Relaxed structures from a DFT study of N2H4 adsorbed on Ru(0001) precovered with 1.9 chd per nm²

They can include metastable forms and reference structures, such as a clean host or a free molecule. Learned potentials proposed many of the starting structures, and made any amorphous part.

A slab (C18H28N2Ru100), relaxed in rev-vdW-DF2 with the first 50 atoms held:
148
Lattice="13.5531 0 0 -6.7765 11.7373 0 0 0 22.5" pbc="T T F"
Ru 0 1.565 6
Ru 2.711 1.565 6
Ru 5.421 1.565 6
Ru 8.132 1.565 6
Ru 10.842 1.565 6
Ru -1.355 3.912 6
Ru 1.355 3.912 6
Ru 4.066 3.912 6
Ru 6.777 3.912 6
Ru 9.487 3.912 6
Ru -2.711 6.26 6
Ru 0 6.26 6
Ru 2.711 6.26 6
Ru 5.421 6.26 6
Ru 8.132 6.26 6
Ru -4.066 8.607 6
Ru -1.355 8.607 6
Ru 1.355 8.607 6
Ru 4.066 8.607 6
Ru 6.776 8.607 6
Ru -5.421 10.955 6
Ru -2.711 10.955 6
Ru 0 10.955 6
Ru 2.711 10.955 6
Ru 5.421 10.955 6
Ru 1.355 0.782 8.138
Ru 4.066 0.782 8.138
Ru 6.777 0.782 8.138
Ru 9.487 0.782 8.138
Ru 12.198 0.782 8.138
Ru 0 3.13 8.138
Ru 2.711 3.13 8.138
Ru 5.421 3.13 8.138
Ru 8.132 3.13 8.138
Ru 10.843 3.13 8.138
Ru -1.355 5.477 8.138
Ru 1.355 5.477 8.138
Ru 4.066 5.477 8.138
Ru 6.777 5.477 8.138
Ru 9.487 5.477 8.138
Ru -2.711 7.825 8.138
Ru 0 7.825 8.138
Ru 2.711 7.825 8.138
Ru 5.421 7.825 8.138
Ru 8.132 7.825 8.138
Ru -4.066 10.172 8.138
Ru -1.355 10.172 8.138
Ru 1.355 10.172 8.138
Ru 4.066 10.172 8.138
Ru 6.777 10.172 8.138
Ru -1.352 3.918 10.242
Ru 4.065 3.903 10.245
Ru -5.432 10.955 10.244
Ru -0.004 1.568 10.283
Ru 2.711 1.561 10.285
Ru 5.412 1.559 10.275
Ru 8.137 1.562 10.281
Ru 10.841 1.558 10.271
Ru 1.361 3.913 10.284
Ru 6.771 3.919 10.279
Ru 9.492 3.898 10.287
Ru -2.71 6.243 10.284
Ru 0.001 6.251 10.278
Ru 2.706 6.266 10.267
Ru 5.416 6.266 10.265
Ru 8.127 6.259 10.274
Ru -4.063 8.611 10.273
Ru -1.35 8.615 10.28
Ru 1.364 8.614 10.255
Ru 4.06 8.601 10.282
Ru 6.788 8.617 10.29
Ru 0.004 10.945 10.256
Ru -2.705 10.955 10.268
Ru 2.702 10.957 10.256
Ru 5.427 10.96 10.282
Ru 1.359 0.805 12.321
Ru 6.775 0.775 12.329
Ru 0.018 3.113 12.321
Ru 2.687 3.121 12.323
Ru 8.067 3.138 12.322
Ru 5.439 3.152 12.323
Ru -1.375 5.479 12.327
Ru 6.735 5.455 12.313
Ru -2.654 7.789 12.302
Ru 0.008 7.824 12.327
Ru 5.45 7.859 12.324
Ru 6.793 10.149 12.328
Ru 1.357 10.172 12.325
Ru 4.065 10.175 12.328
Ru 4.071 0.813 12.412
Ru 9.444 0.811 12.384
Ru 12.225 0.756 12.408
Ru 10.838 3.11 12.377
Ru 1.32 5.468 12.405
Ru 4.07 5.493 12.376
Ru 9.462 5.473 12.376
Ru 2.759 7.841 12.386
Ru 8.15 7.804 12.389
Ru -1.357 10.129 12.383
Ru -4.046 10.17 12.372
H 6.54 0.63 14.383
C 10.681 2.471 14.446
C 3.574 5.94 14.445
H 0.254 7.682 14.384
C -3.415 10.374 14.435
H 4.055 10.457 14.378
C 3.228 0.085 14.486
C 9.553 1.492 14.458
C 12.002 1.869 14.491
C 2.395 5.097 14.488
N 9.256 6.022 14.499
N 8.353 7.185 14.499
C 3.293 7.406 14.46
C -2.001 9.886 14.455
C 12.197 0.453 14.584
C 4.358 0.958 14.59
C 1.071 5.635 14.585
H 2.233 0.5 14.708
H 8.601 1.998 14.709
H -0.695 2.524 14.715
H 2.536 4.027 14.707
H 7.405 6.837 14.71
H 4.208 7.975 14.71
H -1.963 8.807 14.702
H -3.359 6.348 14.775
H 13.206 0.141 14.879
H 4.128 1.989 14.885
H 0.297 4.916 14.879
H 10.574 3.407 15.019
H 4.452 5.563 14.991
H -4.173 9.829 15.024
C 5.687 0.432 15.104
C 0.857 7.047 15.103
C 4.304 11.297 15.098
H 8.923 5.305 15.16
H 8.634 7.868 15.217
C 9.794 0.323 15.416
C 2.161 7.781 15.419
H 1.993 8.871 15.42
H -0.088 10.27 15.431
C -1.114 10.674 15.423
H 2.157 11.371 15.417
H 5.991 1.016 15.994
H 0.204 7.014 15.997
H 4.659 10.744 15.989
H 9.884 0.733 16.445
H 2.475 7.499 16.447
H -1.522 10.548 16.449

A slab (C18H28N2Ru100), relaxed in rev-vdW-DF2 with the first 50 atoms held:
148
Lattice="13.5531 0 0 -6.7765 11.7373 0 0 0 22.5" pbc="T T F"
Ru 0 1.565 6
Ru 2.711 1.565 6
Ru 5.421 1.565 6
Ru 8.132 1.565 6
Ru 10.842 1.565 6
Ru -1.355 3.912 6
Ru 1.355 3.912 6
Ru 4.066 3.912 6
Ru 6.777 3.912 6
Ru 9.487 3.912 6
Ru -2.711 6.26 6
Ru 0 6.26 6
Ru 2.711 6.26 6
Ru 5.421 6.26 6
Ru 8.132 6.26 6
Ru -4.066 8.607 6
Ru -1.355 8.607 6
Ru 1.355 8.607 6
Ru 4.066 8.607 6
Ru 6.776 8.607 6
Ru -5.421 10.955 6
Ru -2.711 10.955 6
Ru 0 10.955 6
Ru 2.711 10.955 6
Ru 5.421 10.955 6
Ru 1.355 0.782 8.138
Ru 4.066 0.782 8.138
Ru 6.777 0.782 8.138
Ru 9.487 0.782 8.138
Ru 12.198 0.782 8.138
Ru 0 3.13 8.138
Ru 2.711 3.13 8.138
Ru 5.421 3.13 8.138
Ru 8.132 3.13 8.138
Ru 10.843 3.13 8.138
Ru -1.355 5.477 8.138
Ru 1.355 5.477 8.138
Ru 4.066 5.477 8.138
Ru 6.777 5.477 8.138
Ru 9.487 5.477 8.138
Ru -2.711 7.825 8.138
Ru 0 7.825 8.138
Ru 2.711 7.825 8.138
Ru 5.421 7.825 8.138
Ru 8.132 7.825 8.138
Ru -4.066 10.172 8.138
Ru -1.355 10.172 8.138
Ru 1.355 10.172 8.138
Ru 4.066 10.172 8.138
Ru 6.777 10.172 8.138
Ru 8.131 1.572 10.248
Ru 1.353 3.916 10.246
Ru 0.017 1.55 10.276
Ru 2.71 1.558 10.271
Ru 5.435 1.563 10.288
Ru 10.843 1.571 10.285
Ru -1.364 3.906 10.254
Ru 4.062 3.915 10.263
Ru 6.782 3.916 10.253
Ru 9.492 3.92 10.266
Ru -2.71 6.25 10.283
Ru -0.011 6.252 10.282
Ru 2.708 6.265 10.283
Ru 5.414 6.266 10.268
Ru 8.137 6.266 10.275
Ru -4.072 8.615 10.267
Ru -1.351 8.607 10.279
Ru 1.354 8.614 10.286
Ru 4.064 8.615 10.255
Ru 6.772 8.618 10.287
Ru -5.421 10.94 10.266
Ru 2.696 10.943 10.29
Ru -2.712 10.96 10.278
Ru -0.004 10.965 10.264
Ru 5.414 10.952 10.253
Ru 4.074 0.825 12.305
Ru 9.496 0.807 12.316
Ru 12.189 0.791 12.315
Ru 0.054 3.126 12.306
Ru 2.677 3.122 12.3
Ru 10.851 3.145 12.333
Ru 8.126 3.15 12.308
Ru 1.366 5.472 12.326
Ru 6.792 5.501 12.302
Ru 0.03 7.777 12.316
Ru 2.719 7.812 12.334
Ru 5.405 7.807 12.331
Ru 8.09 7.807 12.312
Ru -2.698 7.85 12.322
Ru -1.361 10.149 12.344
Ru 4.067 10.14 12.321
Ru 5.402 3.165 12.369
Ru -1.327 5.451 12.445
Ru 4.072 5.479 12.379
Ru 1.347 10.131 12.445
Ru -4.01 10.184 12.351
Ru 1.4 0.785 12.453
Ru 6.786 0.832 12.484
Ru 9.463 5.535 12.481
Ru 6.728 10.143 12.482
H 9.698 0.878 14.249
H -2.769 8.103 14.241
H 12.019 0.896 14.26
C -0.03 10.497 14.331
C -5.02 11.116 14.337
C -2.321 4.464 14.387
C 6.418 0.174 14.511
N 5.195 3.783 14.504
N 4.227 4.884 14.487
C 9.843 4.877 14.536
H -0.866 9.774 14.479
C 7.469 10.133 14.518
H -3.974 10.745 14.47
C 1.502 0.773 14.624
C 7.478 1.137 14.585
H 11.457 3.391 14.553
C -1.259 5.422 14.614
C 9.517 6.269 14.596
C 1.311 10.032 14.614
C 6.111 10.577 14.596
H 6.118 4.204 14.694
H 3.294 4.49 14.685
H 5.411 0.42 14.865
H 2.38 1.366 14.909
H 9.118 4.121 14.852
H -0.293 4.989 14.9
H 8.505 6.507 14.941
H 1.398 8.976 14.899
H 7.745 9.128 14.854
H 5.387 9.832 14.943
C 12.593 0.269 15.021
C 8.869 0.689 15.009
H 7.203 2.126 14.963
C -2.971 7.271 15.002
H 4.958 3.101 15.241
H 4.467 5.606 15.182
H 0.048 2.145 15.435
C -1.639 6.646 15.42
H -0.834 7.4 15.369
H 3.211 10.618 15.445
C 2.165 10.962 15.448
C 0.272 1.065 15.454
H 11.855 0.249 15.846
H 9.217 1.347 15.829
H -3.369 7.894 15.827
H 0.498 0.803 16.51
H -1.721 6.339 16.484
H 1.812 10.901 16.5

A slab (C18H28N2Ru100), relaxed in rev-vdW-DF2 with the first 50 atoms held:
148
Lattice="13.5531 0 0 -6.7765 11.7373 0 0 0 22.5" pbc="T T F"
Ru 0 1.565 6
Ru 2.711 1.565 6
Ru 5.421 1.565 6
Ru 8.132 1.565 6
Ru 10.842 1.565 6
Ru -1.355 3.912 6
Ru 1.355 3.912 6
Ru 4.066 3.912 6
Ru 6.777 3.912 6
Ru 9.487 3.912 6
Ru -2.711 6.26 6
Ru 0 6.26 6
Ru 2.711 6.26 6
Ru 5.421 6.26 6
Ru 8.132 6.26 6
Ru -4.066 8.607 6
Ru -1.355 8.607 6
Ru 1.355 8.607 6
Ru 4.066 8.607 6
Ru 6.776 8.607 6
Ru -5.421 10.955 6
Ru -2.711 10.955 6
Ru 0 10.955 6
Ru 2.711 10.955 6
Ru 5.421 10.955 6
Ru 1.355 0.782 8.138
Ru 4.066 0.782 8.138
Ru 6.777 0.782 8.138
Ru 9.487 0.782 8.138
Ru 12.198 0.782 8.138
Ru 0 3.13 8.138
Ru 2.711 3.13 8.138
Ru 5.421 3.13 8.138
Ru 8.132 3.13 8.138
Ru 10.843 3.13 8.138
Ru -1.355 5.477 8.138
Ru 1.355 5.477 8.138
Ru 4.066 5.477 8.138
Ru 6.777 5.477 8.138
Ru 9.487 5.477 8.138
Ru -2.711 7.825 8.138
Ru 0 7.825 8.138
Ru 2.711 7.825 8.138
Ru 5.421 7.825 8.138
Ru 8.132 7.825 8.138
Ru -4.066 10.172 8.138
Ru -1.355 10.172 8.138
Ru 1.355 10.172 8.138
Ru 4.066 10.172 8.138
Ru 6.777 10.172 8.138
Ru 2.703 1.56 10.25
Ru 8.127 1.57 10.244
Ru 0.007 1.573 10.282
Ru 5.417 1.571 10.281
Ru 10.836 1.558 10.284
Ru -1.351 3.911 10.283
Ru 1.358 3.919 10.264
Ru 4.066 3.918 10.265
Ru 6.769 3.908 10.282
Ru 9.487 3.911 10.278
Ru -2.714 6.254 10.268
Ru -0.013 6.265 10.284
Ru 2.715 6.256 10.28
Ru 5.418 6.263 10.253
Ru 8.136 6.26 10.281
Ru -4.071 8.611 10.267
Ru -1.36 8.602 10.259
Ru 1.348 8.618 10.28
Ru 4.076 8.609 10.261
Ru 6.776 8.598 10.273
Ru -5.42 10.958 10.265
Ru -2.72 10.952 10.281
Ru 0.009 10.964 10.28
Ru 2.716 10.95 10.268
Ru 5.416 10.954 10.278
Ru 1.344 0.798 12.331
Ru 4.08 0.765 12.321
Ru 6.764 0.775 12.316
Ru 12.25 0.805 12.328
Ru 0.013 3.111 12.328
Ru 8.17 3.134 12.326
Ru 10.842 3.119 12.328
Ru 9.463 5.428 12.325
Ru 1.328 5.513 12.318
Ru 6.773 5.464 12.329
Ru -0.005 7.809 12.321
Ru 2.704 7.823 12.33
Ru 5.4 7.821 12.322
Ru -1.35 10.203 12.313
Ru 6.783 10.177 12.331
Ru 9.505 0.772 12.386
Ru 5.453 3.119 12.395
Ru 2.706 3.151 12.374
Ru -1.368 5.457 12.412
Ru 4.022 5.498 12.389
Ru 8.102 7.821 12.409
Ru -2.714 7.867 12.372
Ru -4.021 10.199 12.371
Ru 1.335 10.15 12.404
Ru 4.114 10.2 12.381
C 3.165 3.591 14.449
H 6.542 5.216 14.386
H 2.657 8.106 14.369
C -3.189 8.35 14.439
C -3.49 9.815 14.449
H 7.022 10.066 14.366
C 9.696 0.113 14.456
C 4.315 2.713 14.478
C 3.488 5.048 14.463
C 9.187 7.495 14.492
C 4.02 10.843 14.468
C 1.584 11.291 14.493
C 5.656 3.211 14.575
N -1.373 5.354 14.594
C 7.86 8.024 14.587
C 1.344 9.878 14.577
H 7.523 0.23 14.72
H 4.142 1.645 14.688
H 2.59 5.642 14.719
H 9.326 6.428 14.725
H -2.582 10.395 14.703
H 4.98 11.323 14.731
H 6.406 2.467 14.869
H -1.482 3.397 14.945
H 10.632 4.131 14.88
H -0.39 5.385 14.889
H 7.095 7.304 14.895
H 0.326 9.604 14.878
H 9.84 1.059 14.998
H 2.272 3.235 14.983
H -1.805 6.202 14.979
H -2.323 8.027 15.044
C 5.911 4.61 15.107
C 2.433 8.952 15.092
C 7.633 9.438 15.09
N -1.982 4.228 15.309
C 4.632 5.386 15.422
H 4.832 6.471 15.428
H 4.578 8.956 15.408
C 3.741 9.673 15.413
C -4.626 10.186 15.404
H -4.805 11.274 15.399
H 6.562 4.552 16
H 2.062 8.406 15.98
H 6.976 9.408 15.98
H 4.309 5.112 16.449
H -4.313 9.911 16.434
H 3.667 10.078 16.445

A slab (C18H28N2Ru100), relaxed in rev-vdW-DF2 with the first 50 atoms held:
148
Lattice="13.5531 0 0 -6.7765 11.7373 0 0 0 22.5" pbc="T T F"
Ru 0 1.565 6
Ru 2.711 1.565 6
Ru 5.421 1.565 6
Ru 8.132 1.565 6
Ru 10.842 1.565 6
Ru -1.355 3.912 6
Ru 1.355 3.912 6
Ru 4.066 3.912 6
Ru 6.777 3.912 6
Ru 9.487 3.912 6
Ru -2.711 6.26 6
Ru 0 6.26 6
Ru 2.711 6.26 6
Ru 5.421 6.26 6
Ru 8.132 6.26 6
Ru -4.066 8.607 6
Ru -1.355 8.607 6
Ru 1.355 8.607 6
Ru 4.066 8.607 6
Ru 6.776 8.607 6
Ru -5.421 10.955 6
Ru -2.711 10.955 6
Ru 0 10.955 6
Ru 2.711 10.955 6
Ru 5.421 10.955 6
Ru 1.355 0.782 8.138
Ru 4.066 0.782 8.138
Ru 6.777 0.782 8.138
Ru 9.487 0.782 8.138
Ru 12.198 0.782 8.138
Ru 0 3.13 8.138
Ru 2.711 3.13 8.138
Ru 5.421 3.13 8.138
Ru 8.132 3.13 8.138
Ru 10.843 3.13 8.138
Ru -1.355 5.477 8.138
Ru 1.355 5.477 8.138
Ru 4.066 5.477 8.138
Ru 6.777 5.477 8.138
Ru 9.487 5.477 8.138
Ru -2.711 7.825 8.138
Ru 0 7.825 8.138
Ru 2.711 7.825 8.138
Ru 5.421 7.825 8.138
Ru 8.132 7.825 8.138
Ru -4.066 10.172 8.138
Ru -1.355 10.172 8.138
Ru 1.355 10.172 8.138
Ru 4.066 10.172 8.138
Ru 6.777 10.172 8.138
Ru 1.359 3.92 10.244
Ru 9.485 3.916 10.244
Ru 0.012 1.567 10.272
Ru 2.711 1.573 10.251
Ru 5.423 1.57 10.286
Ru 8.151 1.552 10.278
Ru 10.837 1.561 10.283
Ru -1.352 3.917 10.274
Ru 4.073 3.92 10.264
Ru 6.77 3.905 10.257
Ru -2.711 6.255 10.277
Ru -0.005 6.265 10.275
Ru 2.714 6.267 10.278
Ru 5.422 6.25 10.284
Ru 8.123 6.254 10.284
Ru -4.069 8.616 10.286
Ru -1.352 8.615 10.253
Ru 1.354 8.618 10.286
Ru 4.057 8.615 10.269
Ru 6.781 8.608 10.279
Ru -2.727 10.946 10.29
Ru 2.713 10.943 10.263
Ru -5.426 10.965 10.261
Ru -0.007 10.951 10.254
Ru 5.422 10.956 10.274
Ru 4.073 0.809 12.319
Ru 6.77 0.79 12.316
Ru 12.226 0.844 12.305
Ru 5.437 3.142 12.336
Ru 8.188 3.131 12.307
Ru 10.849 3.137 12.322
Ru 0.004 3.15 12.319
Ru 2.686 3.153 12.307
Ru 1.341 5.474 12.32
Ru 9.491 5.466 12.323
Ru -2.708 7.819 12.322
Ru -0.007 7.821 12.325
Ru 2.666 7.805 12.315
Ru 8.162 7.777 12.318
Ru 5.436 7.852 12.323
Ru -1.355 10.139 12.323
Ru 4.119 10.186 12.348
Ru 6.772 10.152 12.344
Ru 9.536 0.793 12.443
Ru -1.354 5.48 12.405
Ru 6.803 5.455 12.443
Ru -4.075 10.135 12.448
Ru 1.357 0.851 12.485
Ru 4.036 5.535 12.472
Ru 1.31 10.149 12.486
H 4.265 0.909 14.245
H 6.62 0.942 14.249
H 5.368 8.109 14.237
C -5.445 10.508 14.332
C 3.14 11.171 14.327
C 5.748 4.466 14.382
C 0.996 0.182 14.516
H 5.956 3.386 14.538
C 4.367 4.897 14.534
H 7.278 9.78 14.48
C 2.078 10.184 14.517
H 4.187 10.805 14.458
C 9.662 0.829 14.612
C 2.043 1.154 14.596
C 6.827 5.402 14.615
N -1.351 5.484 14.588
C 4.064 6.295 14.585
C -4.102 10.049 14.62
C 0.72 10.623 14.602
H 3.625 4.157 14.848
H -0.012 0.428 14.866
H 10.538 1.426 14.891
H -1.764 4.599 14.908
H 7.782 4.949 14.907
H -0.371 5.476 14.896
H 3.055 6.55 14.923
H -2.981 6.555 14.944
H -1.617 7.42 14.924
H -4.018 8.998 14.918
H 2.359 9.187 14.868
C 7.199 0.319 15.012
C 3.438 0.713 15.008
H 1.746 2.144 14.955
C 5.145 7.279 14.995
H 0.003 9.882 14.967
N -2.02 6.555 15.331
C 8.429 1.122 15.438
H 8.202 2.202 15.411
C 6.462 6.631 15.423
H 7.28 7.372 15.381
H -2.202 10.652 15.442
C -3.252 10.988 15.448
H 6.461 0.303 15.837
H 3.788 1.375 15.824
H 4.752 7.909 15.817
H 8.657 0.872 16.495
H 6.367 6.323 16.485
H -3.599 10.923 16.501
